First-principles data

| formula | space group | method | mean atomic volume [Å³ per atom] |
|---|---|---|---|
| cubic TiCoRuGa | F4̄3m | r2SCAN | 13 |